{"compound": "ordered Mg2Sn0.5Si0.5O4", "space_group": "P2/m", "system": "at 3 GPa", "method": "GGA-PBE", "unit cell dimension a [Å]": 5.095, "lattice constant b [Å]": 2.958, "length of lattice vector c [Å]": 9.356, "density [g/cm3]": 4.387, "mean nearest-neighbour distance [Å]": 1.945, "shortest Mg–X distance (X in the first shell) [Å]": 1.971}
{"compound": "diindium pentatelluride (In2Te5)", "space_group": "I4/m", "method": "PET-OMat-S (machine-learned potential)", "remark": "without LO-TO splitting", "highest optical phonon frequency at Γ [cm⁻¹]": 179}